Calculated properties

Task: estimate the r2SCAN+rVV10//rev-vdW-DF2 result for decomposition of Mo(CO)6* to Mo(CO)5* + CO* on t-MoSi2(112) with Si termination and a precoverage of 3.6 N(CH3)2/nm² (surface cell area 1.65 nm²) (remark: the same calculation in rev-vdW-DF2 missed its lab check on clean surfaces' barriers).
Answer: activation energy (E_a) relative to the adsorbed reactant state 1.34 eV and apparent activation barrier, referenced to the gas-phase reactant 0.86 eV

Q: What does r2SCAN give for a F_N-Ge_Ga pair in wurtzite gallium mononitride in P63mc (overall spin moment 0 μB when the defect charge is +3, 1 μB when it is +2) (remark: one charge is never the lowest (negative U); the pair isn't bound at some charges; one vibration describes it poorly; such values missed their lab check)?
A: The Huang–Rhys factor in charge state +3, starting from the geometry of charge state +2 is 36, the effective harmonic phonon energy of the q = +3 potential energy curve in the +3/+2 configuration coordinate diagram is 33 meV and the effective harmonic phonon energy of the q = +2 potential energy curve in the +3/+2 configuration coordinate diagram is 32 meV.

Q: What does r2SCAN+rVV10 give for one CH4 molecule in hydrogenated amorphous silicon, with 10% H (modelled as H12Si108) (at one cell's bottleneck, in a ring of 10 Si atoms, centred 2.05 Å from the nearest atom of the undisturbed glass, closest contact H to Si 1.78 Å) (remark: a learned potential made the glass; bonds of the glass change; a lower path may be missing)?
A: The distance covered in the barrier-crossing hop is 1.8 angstrom, the maximum net displacement of a glass atom in the jump over the barrier is 1.5 angstrom, the single-hop migration barrier from the shallower site (coarser settings) is 0.27 eV and the migration energy E_m for that individual jump from its deeper side, computed with coarser settings is 1.75 eV.

Task: estimate the r2SCAN result for the 14 O atoms (those within 4 Å of the defect) at an O vacancy (charge +2; the missing O was bonded to 3 Ga; nearest metals Ga at 1.9 Å, Ga at 1.9 Å, Ga at 2.0 Å, Ga at 3.1 Å and Ga at 3.2 Å) in Ga2O3 in the amorphous phase (remark: not checked against measurements; a learned potential made the glass; without the cell's charged background, about 0.2 eV higher per unit of positive charge).
Answer: average initial-state O 1s core-level binding energy shift relative to the same atoms in the defect-free structure 0.21 eV

Q: What does r2SCAN give for interstitial H near the interface of pseudomorphic Al0.25Ga0.75As on GaAs(001) (5.7 Å into the GaAs from interface 1, bonded to 1 As + 1 Ga at charge +1, bonded to 1 Ga at charge -1) (remark: one site in one model; its depth differs with its charge; the same calculation in HSE06 missed its lab check)?
A: The thermodynamic charge transition level ε(+1/-1) referenced to the GaAs valence band maximum is 0.59 eV.

Q: What does r2SCAN+rVV10 give for a polar Pca2_1 ZrO2(001) slab between the Ti faces of two TiN(111) electrodes shorted together (8 cation planes thick, rock-salt TiN strained to fit the film, abrupt single-domain model, polarization counted from cubic fluorite, with 1/2 N added for each outermost cation at its top interface, polarized away from the top interface) (remark: not checked against measurements; a band edge is near the Fermi level in r2SCAN+rVV10, so carriers may spill into the film)?
A: The polarisation perpendicular to the film for its central atomic structure at E = 0, relative to Fm-3m fluorite is 44.9 μC/cm2 and the D (mid-film) is 43.1 μC/cm2.

Task: estimate the PBEsol result for the band of the umbrella of CH3 bonded to Si (3 modes per cell) at the reacting site after the step SiMe3(NMe2) → SiMe3* + NMe2* on bare GaAs(110) (1.4 nm² cell) (remark: not checked against measurements; the product may have lower forms; rough, from few k-points).
Answer: infrared band strength per cell, summed over the two in-plane axes 80 km/mol

Q: What does r2SCAN give for an O atom (bonded to 1 In and 2 Ga; 3.48 Å from the defect) at interstitial H (charge -1; as a hydroxyl; nearest metals Ga at 2.3 Å, Zn at 2.5 Å, In at 2.6 Å, Ga at 3.1 Å and In at 3.1 Å) in amorphous In-Ga-Zn-O (In:Ga:Zn = 2:3:1) (remark: not checked against measurements; a learned potential made the glass; metals trap two of the electrons, and in HSE06 such forms are almost never as stable as charge +1; includes a lasting rearrangement of the glass; without the cell's charged background, about 0.2 eV higher per unit of positive charge; with the core hole its sign may differ)?
A: The ΔE_B(O 1s, initial state) with respect to the pristine-film O average is 0.14 eV and the initial-state contribution to the O 1s binding energy shift, referenced to the same atom with no defect present is -0.06 eV.

Q: What does r2SCAN give for an O atom (bonded to 2 In, 1 Ga and 1 Zn; 2.83 Å from the defect) at interstitial H (charge -1; as a hydroxyl; nearest metals Ga at 2.3 Å, In at 2.6 Å, In at 2.8 Å, In at 2.8 Å and Ga at 3.0 Å) in amorphous In-Ga-Zn-O (In:Ga:Zn = 3:1:2) (remark: such values missed their lab check; a learned potential made the glass; it may ionize in a larger cell; metals trap two of the electrons, and in HSE06 such forms are almost never as stable as charge +1)?
A: The NQCC C_Q for ¹⁷O is 2.86 MHz and the electric field gradient asymmetry parameter is 0.52.

Q: What does DD-PBE0 on HSE06 geometries give for the point defect Cr_Sn in tetragonal rutile tin(IV) oxide (charge +1, spin 1/2, about D2h symmetry, nucleus: O with 1 Cr at 1.90 Å and 2 Sn at 2.12 to 2.14 Å, 1.9 Å from the atom with the most spin, mean of 4 alike) (remark: the ground state is unsure)?
A: The ¹⁷O isotropic hyperfine coupling constant is 7.12 MHz, the anisotropic part b of the ¹⁷O hyperfine interaction (A∥ = a_iso + 2b) is 9.21 MHz, the eQV_zz/h at the ¹⁷O nucleus is 3.72 MHz and the Voronoi spin population of the atom is -0.055 electrons.

Q: What does r2SCAN+rVV10 give for the F-graphene system (single atom, defect-free sheet, no substrate) (in the landing configuration)?
A: The wavenumber of the guest's highest vibration in the harmonic approximation (sheet immobilised) is 449 cm-1, the 2nd highest harmonic normal-mode frequency of the guest with all host atoms fixed is 231 cm-1 and the guest harmonic frequency ω (mode 3 in descending order, sheet held stationary) is 226 cm-1.

Task: estimate the r2SCAN-D4//ωB97X-D3(BJ) result for the gas-phase ligand exchange NiCl2 + Al(N(CH3)2)3 → Ni(N(CH3)2)Cl + Al(N(CH3)2)2Cl (remark: not checked against measurements).
Answer: H(products) − H(reactants) at 298 K -33.9 kJ/mol

Task: estimate the transition-state theory with Eckart tunneling on r2SCAN-D4//ωB97X-D3(BJ) result for the gas-phase reaction Hf(MeCp)2(CH3)2 + HOSiH2OSiH2OH → Hf(OSiH2OSiH2OH)(MeCp)2(CH3) + CH4 (path: direct proton transfer from the second OH; second reactant: a molecular model of a pair of neighbouring silanols; surface modeled: silica) (remark: not checked against measurements).
Answer: log₁₀[k_∞(100 °C)/(cm³ molec⁻¹ s⁻¹)] -19.1, log₁₀[k_∞(200 °C)/(cm³ molec⁻¹ s⁻¹)] -18.9, log₁₀[k_∞(300 °C)/(cm³ molec⁻¹ s⁻¹)] -18.7 and log₁₀[k_∞(400 °C)/(cm³ molec⁻¹ s⁻¹)] -18.6

Task: estimate the ωB97M-V/SMD//B3LYP-D4 result for the reaction intermediate for oxidation of the Si-Si bond in SiH(SiH3)2-SiH3 (silicon cluster) by aqueous HO2⁻ (no further explicit waters, etchant at 1 mol/L, multistep oxidation; at this point: adduct).
Answer: Wiberg index of the scissile Si–Si bond to the leaving group 0.92, net atomic charge of the silicon centre from intrinsic atomic orbitals 0.39 e, IAO charge on the leaving Si 0.33 e and Wiberg index of the Si–O bond just formed 0.40

Q: What does optB88-vdW on rev-vdW-DF2 geometries give for an ordered monolayer of the amine C10H6F17N (R-NH2 → RNH2*, R = 1H,1H,2H,2H-perfluorodecyl) on unmodified RuAl (110) surface (2.66 × 10¹⁴ molecules/cm², 1 per cell) (remark: this kind of calculation missed its lab check; r2SCAN+rVV10's magnetism here may be an artefact; such changes were mostly too negative; noisy by about 0.05 eV)?
A: The change in work function after coating (Δφ) is -1.05 eV.

Task: estimate the PBEsol + non-self-consistent spin-orbit coupling on rescaled r2SCAN geometries result for a freestanding 1.84-nm-thick (100)-oriented thin film of niobium monophosphide in I41md (11-monolayer film, J ∥ [001], 300 K) (remark: not checked against measurements; functionals differ widely on its moments; very sensitive to the Fermi level).
Answer: Sharvin conductance per unit width with E_F shifted by -0.2 eV 2.21 G₀/nm, Sharvin conductance per unit width with E_F shifted by -0.1 eV 2.27 G₀/nm, Sharvin conductance per unit width with E_F shifted by +0.1 eV 2.54 G₀/nm and Sharvin conductance per unit width with E_F shifted by +0.2 eV 3.57 G₀/nm

Q: What does r2SCAN give for diffusion of the As interstitial or interstitialcy along the Σ5 (210)[001] symmetric tilt grain boundary in diamond-cubic Si (charge 0) (remark: not checked against measurements; a filled level lies in the conduction band, so the defect's own charge may not be the cell's)?
A: The barrier height for diffusive migration along [001] is 0.92 eV, the migration barrier along the easiest direction, referenced to bulk is 0.76 eV and the migration barrier in the easiest direction minus the bulk's, plus the segregation energy is -1.01 eV.

Task: estimate the HISS result for Ga-site Mg with added H close to the a-HfO2/a-InGaZnO4 interface (depth in a-InGaZnO4 = 3.1 Å, relative to interface 1) (remark: one site in one model; a metastable level in HSE06; the glass itself may hold the carrier; the same calculation in HSE06 missed its lab check).
Answer: E_t − E_v (+1/0), a-InGaZnO4 0.55 eV

Q: What does r2SCAN+rVV10 give for a freestanding ZrO2 membrane with (011) faces and 10 cation layers, derived from the polar oIII polymorph (Pca2_1) (polar axis [001], no adsorbates) (remark: not checked against measurements; it may have no barrier to the lower form; only metastable; the k-mesh can miss a band edge)?
A: The ionization energy (IE) of the surface toward which the polarization points is 4.33 eV, the IP (P⁻ surface) is 6.26 eV, the EA (positive polar face) is 1.78 eV, the χ (P⁻ surface) is 3.71 eV and the calculated E_g (counting any surface states) is 2.54 eV.

Q: What does r2SCAN on HSE06 geometries give for a N_P-S_P pair in zinc-blende gallium monophosphide in F-43m (charge 0, spin 1/2, about Cs symmetry, nucleus: Ga with 1 N at 2.05 Å, 2 P at 2.43 to 2.44 Å and 1 S at 2.59 Å, with the most spin) (remark: this charge is never the stable one)?
A: The Voronoi spin population of the atom is 0.192 electrons.

Task: estimate the HSE06 ΔSCF on r2SCAN+rVV10 geometries result for a Cl atom (in Cl2HOV; bonded to V; one of 2 alike) of the adsorbed product of the step O-VCl3* + H2O → O-VCl2(OH)* + HCl (earlier: VCl4 binds at O-H and loses Cl as HCl) on α-cristobalite SiO2(101) with 4.9 single silanols per nm² (coverage 0.61 per nm²) (remark: not checked against measurements; the product may have lower forms).
Answer: Cl 2p3/2 binding energy minus that of Cl bonded to H in gaseous HCl -2.70 eV

Q: What does ωB97M-V//r2SCAN+rVV10 give for the reaction SnH3* + F* + SiH4(g) → SnH4* + SiH3F(g) at a top Sn atom (originally bonded to 6 F) on SnF4(001) (1.65 nm² cell) (remark: not checked against measurements; a state may be metastable)?
A: The ligand uptake energy (negative = exothermic) is 0.14 eV.

Task: estimate the HSE06-D3(BJ)//r2SCAN+rVV10 result for the reaction B(C2H5)3(g) → B(C2H5)2* + C2H5* (dissociative adsorption; B(C2H5)2 goes to the N atom and C2H5 to the Al atom) at two bonded surface atoms (bare Al and bare N) on clean AlN(10-10) (1.23 nm² cell) (remark: its k-points omit Γ, so the gap may be too wide).
Answer: calculated pre-reaction bandgap of the thin slab with surface states included 4.17 eV, ε_HOMO of the starting slab relative to the vacuum level -6.33 eV, slab ε_LUMO referenced to the vacuum level (before reaction) -2.16 eV, calculated transition-state bandgap of the thin slab with surface states included 4.08 eV and calculated thin-slab band gap including surface states with the products adsorbed 4.01 eV

Task: estimate the HSE06 result for a Ga vacancy near the HfO2/GaAs(110) interface (5.0 Å deep in GaAs at the lower interface 2, GaAs(110)/HfO2, 4 As neighbours) (remark: one site in one model; shallow levels aren't counted; the defect moves or rebonds away from this site).
Answer: q(E_F = E_VBM), GaAs 1 e and thermodynamically stable charge state at E_F = E_CBM in GaAs -3 e